Calculated properties

ZrNbCN (#123), P4/mmm order with 33% unlike pairs | DFT-PBEsol (remark: doubtful: it includes the strain energy of another functional's geometry) | E_rel (reference: P4mm ordering, 17% unlike pairs): -10.05 meV atom⁻¹